When W3Mo5 in Cmmm is calculated with r2SCAN meta-GGA, the elastic constant (C11) is 521 GPa, the elastic constant (C12) is 177 GPa, the elastic constant (C13) is 174 GPa, the elastic constant (C22) is 470 GPa, the elastic constant (C23) is 224 GPa and the elastic constant (C33) is 471 GPa. We ran r²SCAN+rVV10 on Rb2ThSe3 in C2/m and found that its energy above hull is 0.0 meV/atom, its cohesive energy is 4.51 eV/atom, its density is 5.16 g/cm³ and its formation energy with spin-orbit coupling is -1.828 eV/atom. We ran r²SCAN with spin–orbit coupling on RbNaCeBr6 in P-31c and found that its valence spin splitting is 0.00 meV, its valence spin splitting coefficient α is 0.00 eV Å, its conduction spin splitting is 0.00 meV and its conduction spin splitting coefficient α is 0.00 eV Å. We ran r²SCAN+rVV10 on VTeI in P21/m and found that its electrons per atom (filled shells, I 5p) is 5.3 and its band centre from the valence band top (filled shells, I 5p) is -3.39 eV. When ethylene glycol (C2H6O2) is calculated with r²SCAN+rVV10, the electrons per atom (filled shells, C 2p) is 2.7, the band centre from the valence band top (filled shells, C 2p) is -4.70 eV, the electrons per atom (filled shells, H 1s) is 0.6, the band centre from the valence band top (filled shells, H 1s) is -4.85 eV, the electrons per atom (filled shells, O 2p) is 4.7 and the band centre from the valence band top (filled shells, O 2p) is -3.26 eV. We ran HSE06 hybrid DFT on Cr3Ti(PO4)6 in P1 and found that its theoretical least direct gap is 1.18 eV. When Zr5Sn2Ge2 in Cmce is calculated with r2SCAN meta-GGA, the electrons per atom (filled shells, Zr 4d) is 3.1, the band centre from the Fermi level (filled shells, Zr 4d) is -1.88 eV, the electrons per atom (filled shells, Sn 5s) is 1.4, the band centre from the Fermi level (filled shells, Sn 5s) is -7.72 eV, the electrons per atom (filled shells, Sn 5p) is 3.0 and the band centre from the Fermi level (filled shells, Sn 5p) is -2.41 eV. We ran HSE06 hybrid DFT on C13H16N2O4 in P-1 and found that its theoretical band gap is 2.7 eV. When Sr6Rh2Pt in P-31m is calculated with r2SCAN meta-GGA, the states at Fermi level with spin-orbit coupling is 0.46 per eV per atom. We ran r2SCAN meta-GGA on Sc3AgIn2 in P4/mmm and found that its states at the Fermi level is 0.57 per eV per atom. When Na3Sr2UO6 in C2/m is calculated with r²SCAN+U, the energy above hull is 0.0 meV/atom and the density is 5.23 g/cm³. When Hg2AsBr in Pmma is calculated with r²SCAN+rVV10, the energy above hull is 26 meV/atom, the cohesive energy is 1.75 eV/atom, the density is 7.73 g/cm³ and the formation energy with spin-orbit coupling is -0.253 eV/atom. We ran r2SCAN meta-GGA on Ca3Pd2Al9 in Immm and found that its electrons per atom (filled shells, Pd 4d) is 9.4, its band centre from the Fermi level (filled shells, Pd 4d) is -3.71 eV, its electrons per atom (filled shells, Al 3p) is 2.5 and its band centre from the Fermi level (filled shells, Al 3p) is -2.83 eV. We ran r²SCAN+U on Rb3U2Ge2O11 in P2_1/c and found that its other spins edge below the valence band top is 1.17 eV and its other spins edge above the conduction band bottom is 0.01 eV. When BaSr2BiO6 in P2_1/c is calculated with r2SCAN meta-GGA, the nearest neighbours (Bi–O) is 2.08 Å, the nearest neighbours (Sr–O) is 2.50 Å and the nearest neighbours (Ba–O) is 2.54 Å. When ScMg3 in Fm-3m is calculated with r2SCAN meta-GGA, the interband ε2 (0.5 eV) is 13, the interband ε2 (0.75 eV) is 28, the interband ε2 (1 eV) is 58, the interband ε2 (1.25 eV) is 34, the interband ε2 (1.5 eV) is 24 and the interband ε2 (2 eV) is 16. When C20H18Fe3N4O18 in P-1 is calculated with r²SCAN+rVV10, the elastic constant (C11) is 76.3 GPa, the elastic constant (C12) is 12.0 GPa, the elastic constant (C13) is 18.6 GPa, the elastic constant (C22) is 86.6 GPa, the elastic constant (C23) is 34.6 GPa and the elastic constant (C33) is 133 GPa. We ran r2SCAN meta-GGA on Ti8ZnSb2 in C2/m and found that its states at the Fermi level per eV per atom of its element (Ti 3d) is 0.79, its states at the Fermi level per eV per atom of its element (Zn 3d) is 0.021, its states at the Fermi level per eV per atom of its element (Sb 5s) is 0.013 and its states at the Fermi level per eV per atom of its element (Sb 5p) is 0.13. We ran r2SCAN meta-GGA on Na2ZrSeS2 in C2/m and found that its r2SCAN gap without the coupling is 2.01 eV. We ran r2SCAN meta-GGA on ScNbRu2 in P4/mmm and found that its colour CIELAB (L*) is 81, its colour CIELAB (a*) is 0.00, its colour CIELAB (b*) is 1 and its colour CIELAB (C*) is 1. We ran r²SCAN+rVV10 shifted to the HSE06 gap on NaBaAgSnSe4 in I-4 and found that its refractive index at 589 nm (across c) is 2.77 and its refractive index at 589 nm (along c) is 2.60. When Hf5Ge3B in P63/mcm is calculated with r2SCAN meta-GGA, the permittivity at 633 nm (ε1) is 11 and the permittivity at 633 nm (ε2) is 15. When Sc5Rh4Zn in P4/mmm is calculated with r2SCAN meta-GGA (remark: metallic, and in good metals electrons carry most of the heat), the bulk over shear modulus is 2.13, the longitudinal sound speed is 5.54 km/s, the transverse sound speed is 2.98 km/s, the mean sound speed is 3.32 km/s, the Debye temperature is 385 K and the minimum lattice thermal conductivity is 0.97 W/(m K). We ran r2SCAN meta-GGA on Er2RuIn in P4/mmm and found that its unscreened plasma energy of free electrons is 4.56 eV, its least unscreened plasma energy over polarisations is 4.15 eV, its lowest plasmon is 12.88 eV, its sunlight absorbed by an opaque piece is 45 %, its daylight through a 10 nm film is 27 % and its width of hyperbolic range is 0.00 eV.